Simulation summary

HSE06 on r2SCAN geometries run on a-InGaZnO4 at a low density of 5.24 g/cm³, Ga atom (neighbours O at 1.92, 1.94 and 1.96 Å; nearest metal Zn at 3.09 Å; 1.81 Å from the defect) with the most spin in its sphere at an O vacancy holding one H (charge 0; as H on metal; the missing O was bonded to 2 Ga and 1 Zn; nearest metals Ga at 1.8 Å, Ga at 2.0 Å, Zn at 2.3 Å, In at 3.4 Å and In at 3.9 Å) (remark: not checked against measurements; a learned potential made the glass; it may ionize in a larger cell; this method's Ga and In couplings were 30 to 70% too small in two measured radicals; the isotropic part lacks core polarization; this form is never the stable one in HSE06) finished: isotropic average Tr(A)/3 of the ⁶⁹Ga hyperfine tensor = 4183 MHz, ⁶⁹Ga principal HFCC (smallest in magnitude) = 4114 MHz, principal value of A(⁶⁹Ga) with the second-largest magnitude = 4117 MHz, ⁶⁹Ga hyperfine principal value (largest in magnitude) = 4317 MHz
LAK on r2SCAN geometries run on Ga2O3 with an amorphous structure, Ga atom (neighbours O at 1.91, 1.94, 1.94, 2.00 and 2.08 Å; nearest metal Ga at 2.84 Å; 5.34 Å from the defect) at interstitial H (charge 0; as a hydroxyl; nearest metals Ga at 2.2 Å, Ga at 2.6 Å, Ga at 2.7 Å, Ga at 2.7 Å and Ga at 2.7 Å) (remark: not checked against measurements; a learned potential made the glass; the isotropic part lacks core polarization; this form is never the stable one in HSE06) finished: isotropic average Tr(A)/3 of the ⁶⁹Ga hyperfine tensor = 80.6 MHz, ⁶⁹Ga principal HFCC (smallest in magnitude) = 77.8 MHz, principal value of A(⁶⁹Ga) with the second-largest magnitude = 78.2 MHz, ⁶⁹Ga hyperfine principal value (largest in magnitude) = 85.8 MHz